Simulation summary

Calculations on SrAc2S2H4 (I4/mmm) with PBEsol (remark: without LO-TO splitting) yield a highest phonon wavenumber at q = 0 (without LO–TO splitting) of 1004 1/cm.
Calculations on Ag6Au8Pt (R-3, no. 148) with PET-OMAD-S (machine-learned potential) (remark: without LO-TO splitting) yield a highest phonon wavenumber at q = 0 (without LO–TO splitting) of 181 1/cm.
With MEAM (force field), we obtain for Pt6Fe7 (R-3m, no. 166) (remark: without LO-TO splitting) a highest phonon wavenumber at q = 0 (without LO–TO splitting) of 409 1/cm.
Calculations on PdCoLaSb2 (P4/nmm, no. 129) with MACE-MPA-0 (machine-learned potential) (remark: without LO-TO splitting) yield a highest phonon wavenumber at q = 0 (without LO–TO splitting) of 220 1/cm.
Calculations on CoRu3Sc4 (I4/mmm, no. 139) with SevenNet-0 (machine-learned potential) (remark: without LO-TO splitting) yield a highest phonon wavenumber at q = 0 (without LO–TO splitting) of 276 1/cm.
Calculations on Ga2Al2BAs5 (R3m) with PBEsol (remark: without LO-TO splitting) yield a highest phonon wavenumber at q = 0 (without LO–TO splitting) of 631 1/cm.
Calculations on In2Sc4O (I4/mmm, no. 139) with PBEsol (remark: without LO-TO splitting) yield a highest phonon wavenumber at q = 0 (without LO–TO splitting) of 487 1/cm.
With PET-OMAD-S (machine-learned potential), we obtain for Ga3Pd2Ca3Ge (P-62m, no. 189) (remark: without LO-TO splitting) a highest phonon wavenumber at q = 0 (without LO–TO splitting) of 221 1/cm.
Calculations on Ga3FeLa3Ge2 (P-62m, no. 189) with PET-OMat-S (machine-learned potential) (remark: without LO-TO splitting) yield a highest phonon wavenumber at q = 0 (without LO–TO splitting) of 175 1/cm.
Calculations on GeBiTe3 (P2_1/m, no. 11) with rVV10 (remark: without LO-TO splitting) yield a highest phonon wavenumber at q = 0 (without LO–TO splitting) of 158 1/cm.
With PET-MAD-S 1.6+D3(BJ) (machine-learned potential), we obtain for ordered Ga0.2Al0.8As0.8Sb0.2 (I-4m2, no. 119) (remark: without LO-TO splitting) a highest phonon wavenumber at q = 0 (without LO–TO splitting) of 387 1/cm.
With SevenNet-l3i5 (machine-learned potential), we obtain for Ni4Pt2Co (R3m, no. 160) (remark: without LO-TO splitting) a highest phonon wavenumber at q = 0 (without LO–TO splitting) of 329 1/cm.
Calculations on SnFr2I4 (I4/mmm, no. 139) with PBEsol (remark: without LO-TO splitting) yield a highest phonon wavenumber at q = 0 (without LO–TO splitting) of 92 1/cm.
With PBEsol, we obtain for ordered Hg0.4Zn0.6Se (Imm2, no. 44) (remark: without LO-TO splitting) a highest phonon wavenumber at q = 0 (without LO–TO splitting) of 221 1/cm.
Calculations on NiCo2Ta (R-3m, no. 166) with EAM (force field) (remark: without LO-TO splitting) yield a highest phonon wavenumber at q = 0 (without LO–TO splitting) of 295 1/cm.
With PBEsol, we obtain for Ti3KO6 (P2_1/m, no. 11) (remark: without LO-TO splitting) a highest phonon wavenumber at q = 0 (without LO–TO splitting) of 655 1/cm.
Calculations on Nb2Ti2CN3 (P4mm, no. 99) with PET-OMat-S (machine-learned potential) (remark: without LO-TO splitting) yield a highest phonon wavenumber at q = 0 (without LO–TO splitting) of 589 1/cm.
With PBEsol, we obtain for Ti2TaSiC4 (P3m1, no. 156) (remark: without LO-TO splitting) a highest phonon wavenumber at q = 0 (without LO–TO splitting) of 753 1/cm.
With r2SCAN, we obtain for Ga4Co5Cr (P4/mmm, no. 123) (remark: without LO-TO splitting) a highest phonon wavenumber at q = 0 (without LO–TO splitting) of 314 1/cm.
Calculations on ordered Sn0.25Ge0.75Se0.75Te0.25 (R3m, no. 160) with PBEsol (remark: without LO-TO splitting) yield a highest phonon wavenumber at q = 0 (without LO–TO splitting) of 185 1/cm.
Calculations on Mg2Y3Au3Zn (Amm2) with PBEsol (remark: without LO-TO splitting) yield a highest phonon wavenumber at q = 0 (without LO–TO splitting) of 265 1/cm.
With PBEsol, we obtain for MnAlSi (P4/nmm) (remark: without LO-TO splitting) a highest phonon wavenumber at q = 0 (without LO–TO splitting) of 404 1/cm.
Calculations on Cu7Ag (I4/mmm, no. 139) with MACE-MPA-0 (machine-learned potential) (remark: without LO-TO splitting) yield a highest phonon wavenumber at q = 0 (without LO–TO splitting) of 223 1/cm.
Calculations on Sc2YN3 (P2_1/m, no. 11) with MACE-MPA-0 (machine-learned potential) (remark: without LO-TO splitting) yield a highest phonon wavenumber at q = 0 (without LO–TO splitting) of 622 1/cm.
Calculations on SrB2C2 (P4/mbm, no. 127) with PBEsol (remark: without LO-TO splitting) yield a highest phonon wavenumber at q = 0 (without LO–TO splitting) of 1258 1/cm.
Calculations on Al2In3Ti3 (P-62m, no. 189) with PET-OMat-S (machine-learned potential) (remark: without LO-TO splitting) yield a highest phonon wavenumber at q = 0 (without LO–TO splitting) of 298 1/cm.
With PBEsol, we obtain for AlCrTaC (P-6m2, no. 187) (remark: without LO-TO splitting) a highest phonon wavenumber at q = 0 (without LO–TO splitting) of 695 1/cm.
Calculations on ordered Mg0.25Cd0.5Zn0.25Se (P3m1, no. 156) with SevenNet-l3i5 (machine-learned potential) (remark: without LO-TO splitting) yield a highest phonon wavenumber at q = 0 (without LO–TO splitting) of 270 1/cm.
With PBEsol, we obtain for Ga2InSb3 (Cmc2_1, no. 36) (remark: without LO-TO splitting) a highest phonon wavenumber at q = 0 (without LO–TO splitting) of 215 1/cm.
Calculations on NiPtBa2 (R3m, no. 160) with PBEsol (remark: without LO-TO splitting) yield a highest phonon wavenumber at q = 0 (without LO–TO splitting) of 190 1/cm.
Calculations on ordered Hf1.5Zr0.5Rh (P4/mmm, no. 123) with PET-OMAD-S (machine-learned potential) (remark: without LO-TO splitting) yield a highest phonon wavenumber at q = 0 (without LO–TO splitting) of 185 1/cm.
Calculations on In4Cu5Ni3 (P-3m1, no. 164) with PET-OMat-S (machine-learned potential) (remark: without LO-TO splitting) yield a highest phonon wavenumber at q = 0 (without LO–TO splitting) of 201 1/cm.